Relaxed structures from a DFT study of a free-standing (001) film of 6 cation layers cut from polar orthorhombic (Pca21) Hf0.5Zr0.5O2; polar axis c, Hf and Zr in alternate planes, with 1 HF taken up on each face per 26 Å² cell, faces named by its polarization as cut

They can include metastable forms, forms that only their symmetry keeps from distorting, and reference structures, such as a clean host or a free molecule. Many lattices were held, and may come from another functional. Learned potentials proposed many of the starting structures, and made any amorphous part.

A film (2 F, 2 H, 6 Hf, 24 O and 6 Zr atoms), relaxed in r2SCAN+rVV10:
40
Lattice="5.0381 0 0 -0.0016 5.2489 0 0 0 29.8" pbc="T T F"
H 1.752 3.558 7.012
F 4.957 2.329 7.096
O 2.425 2.898 7.27
O 0.411 4.919 7.691
Hf 1.369 1.348 8.258
Zr 4.066 3.741 8.479
O 2.875 0.13 8.842
O 0.02 2.054 9.596
O 2.502 2.451 9.868
O 4.75 4.483 10.354
Hf 3.577 0.895 10.775
Zr 1.057 3.185 11.224
O 2.222 4.871 11.58
O 5.007 1.555 12.188
O 2.522 2.004 12.469
O 0.284 3.997 13.035
Hf 1.456 0.414 13.415
Zr 3.973 2.704 13.858
O 2.789 4.373 14.244
O 0.005 1.078 14.813
O 2.491 1.52 15.085
O 4.733 3.506 15.687
Hf 3.568 5.18 16.051
Zr 1.048 2.215 16.493
O 2.243 3.881 16.899
O 5.028 0.597 17.427
O 2.541 1.044 17.708
O 0.299 3.01 18.353
Hf 1.456 4.696 18.679
Zr 3.937 1.772 19.138
O 2.774 3.41 19.581
O 4.993 0.132 20.013
O 2.446 0.551 20.305
O 4.624 2.496 21.108
Hf 3.607 4.257 21.406
Zr 1.049 1.183 21.689
O 2.087 3.025 22.319
O 0.073 4.978 22.541
H 1.437 3.655 22.699
F 2.632 0.297 22.788

A film (2 F, 2 H, 6 Hf, 24 O and 6 Zr atoms), relaxed in r2SCAN+rVV10:
40
Lattice="5.0381 0 0 -0.0016 5.2489 0 0 0 30.2" pbc="T T F"
F 0.922 0.706 7.046
H 4.559 4.74 7.006
O 1.595 3.28 7.187
O 3.919 4.046 7.23
Zr 0.064 2.482 8.016
Hf 2.214 4.861 8.285
O 3.703 1.016 8.622
O 0.583 3.947 9.429
O 1.066 1.341 9.595
O 2.99 4.199 10.085
Hf 4.557 0.248 10.515
Zr 1.691 2.844 10.992
O 3.358 1.682 11.31
O 0.133 4.02 11.973
O 0.643 1.278 12.197
O 2.438 3.546 12.871
Zr 4.125 2.401 13.187
Hf 1.254 5.045 13.604
O 2.965 0.881 13.904
O 4.758 3.914 14.592
O 0.23 1.355 14.809
O 2.003 4.408 15.53
Hf 3.727 0.228 15.803
Zr 0.861 2.853 16.216
O 2.596 1.789 16.479
O 4.346 3.999 17.206
O 4.868 1.246 17.427
O 1.565 3.459 18.174
Zr 3.306 2.411 18.416
Hf 0.447 5.027 18.846
O 2.186 0.826 19.097
O 3.964 3.896 19.817
O 4.453 1.352 20.022
O 1.232 4.412 20.804
Hf 2.876 0.314 21.069
Zr 0.089 2.807 21.365
O 1.745 1.813 21.681
O 3.807 4.159 22.435
F 4.135 1.399 22.574
H 4.121 4.661 23.194
